| crystal | space group | system | method | remark | result | experiment |
|---|---|---|---|---|---|---|
| CuAgAl2S2Te2 | P1 | P1 order with 58% unlike pairs | OFR2 | doubtful: it includes the strain energy of another functional's geometry | relative energy vs. the P1 ordering with 67% heteroatomic pairs 16.92 meV per atom | - |
| Au2CuSn4 | C2/m | - | PET-OMAD-S (machine-learned potential) | - | K_0 72 GPa | - |
| FeRuGa | Amm2 | - | HSE | - | average DOS within approximately ±0.4 eV of the Fermi level 0.299 states/eV per atom; spin polarization near the Fermi level -3.57 %; largest local magnetic moment (spin contribution) 3.326 Bohr magnetons | - |
| stannite Cu2HgGeS4 | I-42m | -2% uniaxial strain along [100] | LDA | - | theoretical band gap E_g 0.00 eV | unstrained Cu2HgGeS4 (high-temperature orthorhombic, Pmn21): band gap 1.6 eV |